Computed values

Formula; Space group; Case; Theory; Remark; Lowest antisite pair formation energy [eV]
Cs2MgGe; Cmcm; elements: metals; r²SCAN; -; 1.05
Ag2Te2Se; R-3m; -; r²SCAN+rVV10; -; 0.65
Os2MnSi; Fm-3m; elements: metals; r²SCAN; -; 0.50
SrMg2Ni9; P4/mbm; elements: metals; r²SCAN; -; 0.95
RbHfAsSe; R3m; elements: metals; r²SCAN; -; 4.05
CuInTiS3; Cmcm; elements: metals; r²SCAN+rVV10; -; 1.32
SrZn2Si2; I4/mmm; elements: metals; r²SCAN; -; 0.83
RbThAgPo3; Cmcm; elements: metals; r²SCAN+rVV10; -; 2.19
RbCdAs; P4/nmm; elements: metals; r²SCAN+rVV10; -; 3.32
Heusler Co2FeSn; Fm-3m; elements: metals; r²SCAN; -; 0.90
ZnWN2; P63/mmc; elements: metals; r²SCAN; -; 5.80
LaRh2Si2; I4/mmm; elements: metals; r²SCAN; -; 2.50
Fe2Al3Si; Fd-3m; -; r²SCAN; -; 0.98
Mn5Ge2; Ibam; -; r²SCAN; -; 1.97
BaAl2C2; I4/mmm; elements: metals; r²SCAN; another defect is cheaper; 8.56
BaRhSi; P4/nmm; elements: metals; r²SCAN; another defect is cheaper; 4.85
Co3PtC; Pm-3m; elements: metals; r²SCAN; -; 1.20
BaAg2SiSe2S2; C2; elements: metals; r²SCAN; -; 1.09
Hf2FeCo5B2; P4/mbm; elements: metals; r²SCAN; -; 0.98
Cd2SnSiP4; I-4; -; r²SCAN; -; 0.25
CaIrSi; P4/nmm; elements: metals; r²SCAN; -; 3.65
Ti4Co7Si4; P-43m; elements: metals; r²SCAN; -; 2.73
Cd4Te3Se; Pmn21; -; r²SCAN; -; 3.83
Tl2CdO2; P63mc; elements: metals; r²SCAN; -; 1.88